Fe4Pt3Pd2 [C2/m] by HSE => calculated band gap Eg 0.0 eV
CoAlCl6 [C2], sheet, 2 layers by HSE => calculated band gap Eg 3.6 eV
PbBiO2F [P21/m], (100) surface, 12.3 Å film by MS-B86bl => calculated band gap Eg 2.9 eV
SrSnS2 [P21/m], (001) surface, 11.8 Å film by HISS => calculated band gap Eg 1.0 eV